Calculated properties

## Hf2SnB in P63/mmc
DFT (r2SCAN) results
D_calc: 10.84 g cm⁻³
cohesive energy: 6.18 eV atom⁻¹
DOS at E_F: 0.249 per eV per atom

## ordered GaAs0.75P0.25 in P-43m
DFT (r2SCAN) results
D_calc: 5.03 g cm⁻³
energy relative to the most stable decomposition products: 5 meV/atom
cohesive energy: 3.39 eV atom⁻¹

## SiSe in Pnma
r²SCAN+rVV10 results
D_calc: 4.06 g cm⁻³
cohesive energy: 3.73 eV atom⁻¹

## Pd2ScSi in Pnma
DFT (r2SCAN) results
D_calc: 7.40 g cm⁻³
energy relative to the most stable decomposition products: -7 meV/atom
cohesive energy: 5.18 eV atom⁻¹
DOS at E_F: 0.41 per eV per atom

## Ga2FeSe4 in I-4
DFT (r2SCAN) results
D_calc: 4.96 g cm⁻³
energy relative to the most stable decomposition products: 11 meV/atom
cohesive energy: 3.53 eV atom⁻¹

## TiGdNaO4 in Pbcm
r²SCAN+U+rVV10 results
D_calc: 5.53 g cm⁻³
energy relative to the most stable decomposition products: 12 meV/atom

## RuTa2 in I4/mmm
DFT (r2SCAN) results
D_calc: 15.55 g cm⁻³
energy relative to the most stable decomposition products: 15 meV/atom
cohesive energy: 7.74 eV atom⁻¹
DOS at E_F: 0.65 per eV per atom

## La9As5O5 in P4/n
r²SCAN+rVV10 results
D_calc: 6.08 g cm⁻³
energy relative to the most stable decomposition products: 41 meV/atom
cohesive energy: 6.13 eV atom⁻¹
DOS at E_F: 0.35 per eV per atom

## Mo5Ta7 in P4/mmm
DFT (r2SCAN) results
D_calc: 14.34 g cm⁻³
energy relative to the most stable decomposition products: 4 meV/atom
cohesive energy: 7.16 eV atom⁻¹
DOS at E_F: 0.85 per eV per atom

## MoW8 in I4/mmm
DFT (r2SCAN) results
D_calc: 18.24 g cm⁻³
energy relative to the most stable decomposition products: 8 meV/atom
cohesive energy: 7.72 eV atom⁻¹
DOS at E_F: 0.38 per eV per atom

## BaBi3Fe3TiO12 in P1
DFT (r2SCAN) results
D_calc: 7.16 g cm⁻³
cohesive energy: 5.03 eV atom⁻¹

## Ga7CoSi8O28 in P1
DFT (r2SCAN) results
D_calc: 4.19 g cm⁻³
energy relative to the most stable decomposition products: 47 meV/atom
cohesive energy: 5.72 eV atom⁻¹

## BiAs2S4 in P1
r²SCAN+rVV10 results
D_calc: 4.69 g cm⁻³
energy relative to the most stable decomposition products: 90 meV/atom
cohesive energy: 3.18 eV atom⁻¹

## ZnNi3Ti2 in P6_3/mmc
DFT (r2SCAN) results
D_calc: 7.30 g cm⁻³
energy relative to the most stable decomposition products: 77 meV/atom
cohesive energy: 4.47 eV atom⁻¹
DOS at E_F: 0.93 per eV per atom

## Zr3N4 in Pnma
DFT (r2SCAN) results
D_calc: 6.30 g cm⁻³
energy relative to the most stable decomposition products: -28 meV/atom
cohesive energy: 6.98 eV atom⁻¹
lab value: Zr3N4 (cubic (c-Zr3N4), I-43d): density 7.15 g/cm³

## La2BaTe3 in P-3m1
r²SCAN+rVV10 results
D_calc: 6.07 g cm⁻³
energy relative to the most stable decomposition products: 15 meV/atom
cohesive energy: 4.95 eV atom⁻¹
DOS at E_F: 0.47 per eV per atom

## Sn3CdCu2S8 in R-3m
r²SCAN+rVV10 results
D_calc: 4.71 g cm⁻³
energy relative to the most stable decomposition products: -9 meV/atom
cohesive energy: 3.72 eV atom⁻¹

## Ni2BiSbO6 in P-1
r²SCAN+U+rVV10 results
D_calc: 7.87 g cm⁻³
energy relative to the most stable decomposition products: 76 meV/atom

## CsK2Ho(PO4)2 in P-3m1
r²SCAN+rVV10 results
D_calc: 4.36 g cm⁻³
energy relative to the most stable decomposition products: -2 meV/atom

## Ti4CuN2 in R-3m
DFT (r2SCAN) results
D_calc: 5.43 g cm⁻³
energy relative to the most stable decomposition products: 70 meV/atom
cohesive energy: 5.78 eV atom⁻¹
DOS at E_F: 0.58 per eV per atom

## Ga3Pt8La3 in C2/m
DFT (r2SCAN) results
D_calc: 13.26 g cm⁻³
energy relative to the most stable decomposition products: -5 meV/atom
cohesive energy: 5.76 eV atom⁻¹
DOS at E_F: 0.32 per eV per atom

## Cu2AgPS4 in Pmn2_1
DFT (r2SCAN) results
D_calc: 4.45 g cm⁻³
energy relative to the most stable decomposition products: -2 meV/atom
cohesive energy: 3.56 eV atom⁻¹

## Al3Cu2Sr in Cmcm
DFT (r2SCAN) results
D_calc: 4.47 g cm⁻³
energy relative to the most stable decomposition products: -7 meV/atom
cohesive energy: 3.74 eV atom⁻¹
DOS at E_F: 0.19 per eV per atom

## Zr32SiTe31 in Cm
DFT (r2SCAN) results
D_calc: 7.27 g cm⁻³
energy relative to the most stable decomposition products: 43 meV/atom
cohesive energy: 5.01 eV atom⁻¹
DOS at E_F: 0.34 per eV per atom